DFT results

1. CsCl3 in Pnma: r²SCAN+rVV10 energy separation between the two highest valence bands 0.00 eV